Calculated properties

Within r²SCAN+U+rVV10, monoclinic Ga2TiF6 (space group C2/m) is found to have an energy above the convex hull of 200 meV atom⁻¹ and a theoretical density of 3.69 g/cm³. monoclinic Ta5Mo (space group C2/m) was studied in r2SCAN, where its NN Ta–Mo separation equals 2.76 angstrom and its shortest Ta–Ta distance equals 2.83 angstrom. rhombohedral CsNpI6 (space group R-3m) was studied in r²SCAN+rVV10, where its Np local moment equals 3.04 μB and its I local moment equals -0.12 μB. orthorhombic Nd2ReC2 (space group Pnma) was studied in r2SCAN, where its 5d orbital population per Nd atom (occupied states) equals 2.1, its barycentre of the filled part of the Nd 5d band referenced to the Fermi energy equals -2.50 eV, its 5d orbital population per Re atom (occupied states) equals 5.7, its barycentre of the filled part of the Re 5d band referenced to the Fermi energy equals -3.21 eV, its 2p orbital population per C atom (occupied states) equals 3.2 and its barycentre of the filled part of the C 2p band referenced to the Fermi energy equals -3.28 eV. Within r²SCAN+rVV10, triclinic C6H6ClO2PSn (space group P-1) is found to have a ∂Eg/∂p of -109 meV/GPa, a calculated slope of Eg versus the natural logarithm of volume of 1.51 eV, a calculated volume deformation potential of the minimum direct band gap of 1.79 eV and a bulk modulus (K) of 13.9 GPa. Pd3Te2 (space group Ibam) was studied in r2SCAN, where its DOS at the Fermi level equals 0.59 per eV per atom. monoclinic Cd3PAt3 (space group Pm) was studied in r²SCAN+rVV10, where its energy above the convex hull equals 9 meV atom⁻¹, its theoretical density equals 6.40 g/cm³ and its ΔHf (incl. SOC) equals -0.307 eV atom⁻¹. Within r2SCAN, monoclinic Na2Tl3PuO6 (space group C2/m) is found to have a calculated minimum vertical gap between the valence and conduction bands of 1.27 eV and a bandgap calculated with spin–orbit coupling (SOC) of 1.08 eV. The 99Ru Mössbauer spectrum of Ti3Ru2Pd (space group P4/mmm) was studied in r2SCAN, where its isomeric shift of ruthenium referred to Ru metal equals 0.05 mm/s, its ruthenium nuclear quadrupole coupling e²Qq equals 0.11 mm/s, its electric field gradient Vzz at Ru equals 1.37 ×10²¹ V/m² and its asymmetry parameter of the electric field gradient at Ru equals 0.00. Sr2Pd3ZnSn4 (space group P-4m2) was studied in r2SCAN, where its ΔHf equals -0.66 eV atom⁻¹. rhombohedral Ca3TiNb3N8 (space group R-3m) was studied in r2SCAN, where its elastic shear modulus equals 134 GPa, its E equals 324 GPa, its Poisson ratio equals 0.21, its theoretical density equals 4.95 g/cm³, its bulk modulus (K) equals 184 GPa and its elastic anisotropy index Aᵁ equals 0.24. orthorhombic VCrNi6 (space group Amm2) was studied in r2SCAN, where its plasma frequency equals 3.09 eV, its rms electron group velocity at EF equals 2.14 ×10⁵ m/s, its ρλ equals 12.1 ×10⁻¹⁶ Ω m², its lowest free-carrier plasma energy equals 2.87 eV, its maximum plasma frequency equals 3.32 eV and its ρλ product along the best axis equals 10.3 ×10⁻¹⁶ Ω m². BaMgAg2 (space group Pmmn) was studied in r2SCAN (remark: metallic, and in good metals electrons carry most of the heat), where its B/G equals 2.46, its longitudinal wave velocity equals 3.03 km/s, its shear-wave speed cs equals 1.55 km/s, its mean acoustic wave velocity equals 1.74 km/s, its Debye characteristic temperature equals 169 K and its κL,min equals 0.36 W/mK. Y3Co2Ge4 (space group C2/m) was studied in r2SCAN, where its resistivity–mean free path product along the worst axis equals 47.1 ×10⁻¹⁶ Ω m². Within r2SCAN, tetragonal CaIrIn6 (space group P4/mmm) is found to have a mean Bader basin volume V_Bader of Ca of 17.3 Å³, a mean Bader basin volume V_Bader of Ir of 25.2 Å³ and a mean Bader basin volume V_Bader of In of 26.4 Å³. FePtAu2 (space group P4mm) was studied in r2SCAN, where its 11 component of the elastic stiffness tensor in Voigt notation equals 259 GPa, its 12 component of the elastic stiffness tensor in Voigt notation equals 127 GPa, its 13 component of the elastic stiffness tensor in Voigt notation equals 150 GPa, its 33 component of the elastic stiffness tensor in Voigt notation equals 199 GPa, its 44 component of the elastic stiffness tensor in Voigt notation equals 40.7 GPa and its 66 component of the elastic stiffness tensor in Voigt notation equals 28.3 GPa. SrPd2Zn3 (space group P6/mmm) was studied in r2SCAN, where its bulk elastic modulus equals 89 GPa. Sr3TlBi2 (space group Immm) was studied in r²SCAN+rVV10, where its mean Bader basin volume V_Bader of Sr equals 22.2 Å³, its mean Bader basin volume V_Bader of Tl equals 39.5 Å³ and its mean Bader basin volume V_Bader of Bi equals 54.8 Å³. Within r2SCAN, monoclinic AgMg5O6 (space group C2/m) is found to have a calculated volume deformation potential of the minimum direct band gap of 0.60 eV, a volume dependence of the magnetic moment, ∂ln m/∂ln V of 0.11 and a bulk modulus (K) of 155 GPa. Y6Mg5In (space group Cmmm) was studied in r2SCAN, where its plasma frequency equals 3.01 eV, its rms electron group velocity at EF equals 3.02 ×10⁵ m/s, its ρλ equals 17.8 ×10⁻¹⁶ Ω m², its lowest free-carrier plasma energy equals 2.74 eV, its maximum plasma frequency equals 3.33 eV and its ρλ product along the best axis equals 14.8 ×10⁻¹⁶ Ω m². tetragonal Hf2FeCo2IrAl2 (space group P-4m2) was studied in r2SCAN, where its DOS at the Fermi level equals 0.25 per eV per atom. orthorhombic Mg6Ni5Cu (space group Cmmm) was studied in r2SCAN, where its average net Bader charge per Mg atom equals 1.56 e, its average net Bader charge per Ni atom equals -1.60 e and its average net Bader charge per Cu atom equals -1.37 e. Within r²SCAN+SOC, orthorhombic ordered TlI0.8Br0.2 (space group Immm) is found to have a spin splitting of the valence band of 0.00 meV, a valence-band spin-splitting coefficient α of 0.00 eV Å, a conduction-band spin splitting of 0.00 meV and a linear spin-splitting coefficient of the conduction band of 0.00 eV Å. Within r2SCAN, orthorhombic ZrNi6Zn6 (space group Immm) is found to have an ε″ (interband, 3 eV) of 12 and an ε″ (interband, 5 eV) of 6.8.